First-principles data

GW (G₀W₀@HSE06) predicts that CdTiSi2O7 (C2) has a computed band-gap energy of 5.70 eV.